N on O's site in amorphous InGaZnO4, at an O site originally bonded to Ga at 2.02 Å, In at 2.11 Å, In at 2.16 Å, In at 2.29 Å by r2SCAN (remark: a learned potential made the glass; not checked against measurements, and a related check on crystals missed; the RPA puts such levels lower in energy; one site in one model; includes a lasting rearrangement of the glass) => E<sub>CBM</sub> - E(+1/−1) 0.77 eV
amorphous gallium zinc oxide (2:1 Ga:Zn) with one O replaced by N, O site, originally CN = 3 with r(O–Ga) = 1.85, 1.90, 1.90 Å by DD-PBE0 (remark: a learned potential made the glass; not checked against measurements, and a related check on crystals missed; one site in one model) => E<sub>CBM</sub> - E(+1/−1) 2.13 eV, E(+1/−1) - E<sub>VBM</sub> 2.51 eV